{"formula": "C13H13N3O5", "sg": "P-1", "xc": "r2SCAN+rVV10", "VB1–VB2 splitting [eV]": 0.02}
{"formula": "Sc-Ta-Co-Bi compound ScTaCo2Bi2", "sg": "Pmn21, #31", "xc": "r2SCAN meta-GGA", "VB1–VB2 splitting [eV]": 0.13}
{"formula": "C14H20N2O3", "sg": "C2", "xc": "r2SCAN+rVV10", "VB1–VB2 splitting [eV]": 0.02}
{"formula": "rubidium erbium zirconium sulfide (Rb2Er2ZrS6)", "sg": "C2/m, #12", "xc": "r2SCAN+rVV10", "VB1–VB2 splitting [eV]": 0.00}
{"formula": "LiCu3Br4", "sg": "I-42m", "xc": "r2SCAN meta-GGA", "VB1–VB2 splitting [eV]": 0.00}
{"formula": "ordered K1.5Li0.5Se", "sg": "Ibam, #72", "xc": "r2SCAN+rVV10", "VB1–VB2 splitting [eV]": 0.00}
{"formula": "C9H12N4O", "sg": "P21, #4", "xc": "r2SCAN+rVV10", "VB1–VB2 splitting [eV]": 0.00}
{"formula": "KRhGeO4", "sg": "Imma", "xc": "r2SCAN meta-GGA", "VB1–VB2 splitting [eV]": 0.02}
{"formula": "CdPH", "sg": "Ama2, #40", "xc": "r2SCAN meta-GGA", "VB1–VB2 splitting [eV]": 0.72}
{"formula": "sodium thallium bromide (Na4TlBr5)", "sg": "Immm, #71", "xc": "r2SCAN+rVV10", "VB1–VB2 splitting [eV]": 1.44}
{"formula": "In3AlSb4", "sg": "P-43m", "xc": "r2SCAN+rVV10", "VB1–VB2 splitting [eV]": 0.00}
{"formula": "C10H8CdN6Se2", "sg": "P21/c", "xc": "r2SCAN+rVV10", "VB1–VB2 splitting [eV]": 0.04}
{"formula": "magnesium tin oxide (Mg2Sn3O8)", "sg": "P63mc, #186", "xc": "r2SCAN meta-GGA", "VB1–VB2 splitting [eV]": 0.00}
{"formula": "FeAsTe", "sg": "P21", "xc": "r2SCAN meta-GGA", "VB1–VB2 splitting [eV]": 0.08}
{"formula": "potassium copper hydride (KCu2H3)", "sg": "Cmcm, #63", "xc": "r2SCAN meta-GGA", "VB1–VB2 splitting [eV]": 0.00}
{"formula": "rubidium praseodymium promethium sulfide (Rb3Pr2PmS6)", "sg": "C2/m, #12", "xc": "r2SCAN+rVV10", "VB1–VB2 splitting [eV]": 0.00}
{"formula": "magnesium zinc tungsten nitride (Mg2ZnWN4)", "sg": "I-42m, #121", "xc": "r2SCAN meta-GGA", "VB1–VB2 splitting [eV]": 0.15}
{"formula": "CsRbB2Br8", "sg": "P-3", "xc": "r2SCAN+rVV10", "VB1–VB2 splitting [eV]": 0.00}
{"formula": "NaLi2I2Br", "sg": "Cmc21, #36", "xc": "r2SCAN+rVV10", "VB1–VB2 splitting [eV]": 0.01}
{"formula": "potassium gallium thorium bromide (KGaThBr6)", "sg": "P-31c, #163", "xc": "r2SCAN+rVV10", "VB1–VB2 splitting [eV]": 0.00}
{"formula": "rubidium lead chloride (Rb2PbCl4)", "sg": "Pbam, #55", "xc": "r2SCAN+rVV10", "VB1–VB2 splitting [eV]": 0.26}
{"formula": "RhGeSbO6", "sg": "P-31c, #163", "xc": "r2SCAN meta-GGA", "VB1–VB2 splitting [eV]": 0.29}
{"formula": "copper gold sulfide (CuAuS4)", "sg": "P21/m, #11", "xc": "r2SCAN meta-GGA", "VB1–VB2 splitting [eV]": 0.12}
{"formula": "C13H20BrNO4", "sg": "P-1, #2", "xc": "r2SCAN+rVV10", "VB1–VB2 splitting [eV]": 0.07}